First-principles data

compound & space group & case & functional & remark & result \\
\hline
TiPdAgSi & F-43m & - & DFT (PBEsol) & - & mean density of states in a window of roughly ±0.2 eV centred on E$_F$ 0.648 states/eV per atom; ⟨v$_F$⟩ 2.558 10⁵ m/s \\
BaLaNi$_2$S$_6$ & Fm$\bar{3}$m, #225 & lattice fixed to that of CaLaNi$_2$S$_6$ & DFT (PBEsol) & - & mean density of states in a window of roughly ±0.2 eV centred on E$_F$ 0.647 states/eV per atom; maximum site-projected spin moment 0.000 Bohr magnetons \\
MgB$_2$Si$_2$ & Pnnm, #58 & - & r2SCAN meta-GGA & - & mean density of states in a window of roughly ±0.2 eV centred on E$_F$ 0.190 states/eV per atom \\
Mn2SeTe & P-6m2 & +1% biaxial strain in the (11-20) plane & DFT (PBE) & doubtful & mean density of states in a window of roughly ±0.2 eV centred on E$_F$ 0.082 states/eV per atom \\
Co$_2$IrSi$_6$ & I4/mmm, #139 & - & DFT (PBE) & - & mean density of states in a window of roughly ±0.2 eV centred on E$_F$ 0.358 states/eV per atom \\
TiTa & P$\bar{6}$m2, #187 & - & SCAN & - & mean density of states in a window of roughly ±0.2 eV centred on E$_F$ 1.325 states/eV per atom; ⟨v$_F$⟩ 3.529 10⁵ m/s \\
Ir$_6$TaGeSi & P$\bar{6}$, #174 & - & r2SCAN meta-GGA & - & mean density of states in a window of roughly ±0.2 eV centred on E$_F$ 0.634 states/eV per atom \\
TiS$_2$ & P$\bar{3}$m1, #164 & +2.4% axial strain along [1$\bar{1}$00] at fixed cross-section & GFN1-xTB (tight binding) & doubtful: it relaxed to a cell whose proportions differ from the given one's by over 8% & mean density of states in a window of roughly ±0.2 eV centred on E$_F$ 0.380 states/eV per atom; ⟨v$_F$⟩ 0.994 10⁵ m/s; E$_{strain}$ 3.876 meV per atom; uniaxial stress (+ tensile, − compressive) 2.583 GPa \\
Ca$_2$N & R$\bar{3}$m, #166 & - & r²SCAN+D3(BJ) & - & mean density of states in a window of roughly ±0.2 eV centred on E$_F$ 0.267 states/eV per atom; ⟨v$_F$⟩ 5.165 10⁵ m/s \\
B2 NiAl & Pm$\bar{3}$m, #221 & P = 5 GPa & SCAN & - & mean density of states in a window of roughly ±0.2 eV centred on E$_F$ 0.389 states/eV per atom; ⟨v$_F$⟩ 7.649 10⁵ m/s \\
GaSnO2 & R-3m & at 7.5 GPa & DFT (PBEsol) & - & mean density of states in a window of roughly ±0.2 eV centred on E$_F$ 0.100 states/eV per atom \\
delta′-NbN & P63/mmc & started as NiAs type & DFT-LDA & - & mean density of states in a window of roughly ±0.2 eV centred on E$_F$ 0.308 states/eV per atom; ⟨v$_F$⟩ 4.033 10⁵ m/s \\